DFT results

r2SCAN+D3(BJ) gives triclinic C₄H₅N₃Se₅ (P1̄) (remark: doubtful) a mean electron mass of 1.73 electron masses.
r2SCAN-L gives monoclinic Ni₂Nb₃Si₃Ge (Cm) a theoretical band gap of 0.0 eV.
DFT-LDA gives orthorhombic Cu₂Pb₃O₅ (Immm) (remark: doubtful: it includes the strain energy of another functional's geometry) an energy of formation of -1.0 eV per atom.
SOGGA11 gives tetragonal Co₂B (I4/mcm) (-1% uniaxial strain along [110]) a theoretical band gap of 0.0 eV. In experiments on unstrained Co2B (I4/mcm), the band gap is 0 eV (a metal, no gap).
DFT (PBEsol) gives hexagonal InPdPtY (P6₃mc) a volume of 20 Å³ per atom.
r2SCAN meta-GGA gives tetragonal ZnIr₃V₂ (P4/mmm) a lattice constant a of 2.811 Å, a lattice constant c of 10.44 Å, a density of 14.97 g/cm³, a mean distance to the nearest neighbour of 2.605 Å, a shortest distance from Ir to its first shell of neighbours of 2.568 Å and a longest distance from Ir to its first shell of neighbours of 2.811 Å.
r2SCAN+rVV10 predicts that rhombohedral ZnSnSeTe (R3m) has a density of 5.541 g/cm³, a mean distance to the nearest neighbour of 2.658 Å, a lattice constant a of 4.096 Å, a lattice constant c of 48.34 Å and a mean distance from the Zn site to its first shell of neighbours of 2.872 Å.
HSE06 hybrid DFT gives hexagonal LiO (started as P63/mmc) (remark: doubtful: it includes the strain energy of another functional's geometry) an energy of formation of -1.5 eV per atom. Measurements on it find a formation enthalpy of -634.3 kJ/mol for Li2O2 (298.15 K).
DFT (PBEsol) gives orthorhombic ZnRh₃ (Imm2) (-1.5% biaxial strain in the (100) plane) a density of states within about 0.2 eV of the Fermi level of 0.670 states/eV per atom, a mean Fermi velocity of 4.293 10⁵ m/s, an energy relative to the unstrained cell of 9.232 meV/atom and a mean in-plane stress, positive in tension of -7.177 GPa.
GLLB-SC gives CdAl2Se4 (I-4) (on the lattice of CdAl2S4) a mean electron mass of 0.28 electron masses.
PBEsol+DMFT gives hexagonal Mn₃Ge (P6₃/mmc) (at 16 GPa) a largest lasting moment of a d shell in the paramagnet of 1.190 μB, a largest instantaneous moment of a d shell of 2.239 μB and a mass enhancement of the quasiparticles of 2.766.
PET-OMat-S (machine-learned potential) predicts that tetragonal Al₃Mg₄AgBa₂ (P4̄m2) has a volume of 28 Å³ per atom.
r2SCAN meta-GGA gives MgZnO2 (Pm) a volume of 12 Å³ per atom.
rev-vdW-DF2 gives trigonal Sn₃S₃Se₂Te (P3m1) an energy of formation of -0.4 eV per atom.
rMS-RPBEl gives tetragonal Pb₂AgPdCa (I4̄m2) an energy of formation of -0.3 eV per atom.
rVV10 predicts that triclinic C₆Cl₈O₄ (P1̄) (remark: without LO-TO splitting) has a top optical phonon of 1720 cm⁻¹.
DFT (PBEsol) predicts that Pt4NiGa (Cmmm) (spins alternating (001) planes) has a volume of 14 Å³ per atom.
DFT-LDA predicts that tetragonal LuBaTe₂Br (P4/mmm) has a mean electron mass of 0.19 electron masses.
r2SCAN meta-GGA gives orthorhombic Sn₈Se₅STe₂ (F222) a volume of 28 Å³ per atom.
rMS-RPBEl gives tetragonal AuRhCo (P4/nmm) (remark: doubtful: it includes the strain energy of another functional's geometry) an energy of formation of 0.1 eV per atom.
r2SCAN meta-GGA predicts that rhombohedral ordered Sn₀.₇₅Ge₀.₂₅Se (R3m) (+0.5% uniaxial strain along [0001]) has a theoretical band gap of 0.2 eV.
SevenNet-0 (machine-learned potential) predicts that NbMoRuCo (F-43m) (+2.4% uniaxial strain along [111]) has a volume of 15 Å³ per atom.
DFT (PBEsol) predicts that tetragonal MgBa₂S₂Br₂ (I4/mmm) (+3.6% biaxial strain in the (001) plane) has a theoretical band gap of 2.7 eV.
HSE06 hybrid DFT predicts that trigonal Co₆RhAg₃ (P3m1) has a density of states within about 0.2 eV of the Fermi level of 0.322 states/eV per atom, a spin polarisation near the Fermi level of -16.62 % and a largest spin moment on one atom of 2.319 μB.
DFT (PBEsol) gives tetragonal PtPdSc₂ (P4/mmm) an energy of formation of -1.1 eV per atom.
PET-OMat-S (machine-learned potential) gives cubic Ir₃U (Pm3̄m) a longitudinal speed of sound in a polycrystal of 4.635 km/s, a transverse speed of sound in a polycrystal of 2.562 km/s and an elastic Debye temperature of 333.3 K. In experiments on it, the Debye temperature is 293 K (AuCu3 type, polycrystal, calorimetric, low-temperature specific heat).
HSE06 hybrid DFT predicts that orthorhombic RuPuB₄ (Cmmm) (remark: not the ground state) has a net moment of 0.8 μB per atom.
r2SCAN-L gives monoclinic Ti₂ZrBaO₇ (C2) a mean electron mass of 2.26 electron masses.
r2SCAN meta-GGA gives SrLiSb (P63/mmc) a mean electron mass of 0.38 electron masses.
r2SCAN+SOC gives monoclinic Fe₂RuOsP₄ (Pm) (remark: doubtful: the run may have ended in a false, metastable or unconverged electronic or spin state) a net moment of 0.1 μB per atom.
DFT-LDA predicts that YNiSb (F-43m) (+1.6% biaxial strain in the (001) plane) has an energy relative to the unstrained cell of 7.564 meV/atom and a mean in-plane stress, positive in tension of 3.731 GPa.
SCAN+rVV10 gives hcp Ru a density of states within about 0.2 eV of the Fermi level of 0.734 states/eV per atom and a mean Fermi velocity of 6.971 10⁵ m/s.